DFT results

formula  space group  system  functional  remark  result
SnTiZrS6  -  neutral Sn_Ti defect in a sheet, 36-atom host supercell  DFT (LDA)  -  ionization potential 6.6 eV
ordered Ga0.5Al0.5Bi  R3m  Te_Bi defect (next to 3 Al and 1 Ga), substitution level 1/14  DFT-r2SCAN  -  lattice parameter a 4.505 Å; length of lattice vector c 22.11 Å; mean dopant–neighbour distance over the 4 closest atoms 2.796 Å; volume change per atom 0.585 %
SrLaPd2As2  Imm2  -  DFT-PBEsol  -  transverse acoustic velocity v_T in polycrystalline form 2.284 km/s; Debye characteristic temperature from elastic data 270.5 K
AgPd2Sr2(100) slab  P4/mbm  11.1 Å thick layer  TM  doubtful: it includes the strain energy of another functional's geometry  specific surface energy 0.9 J/m^2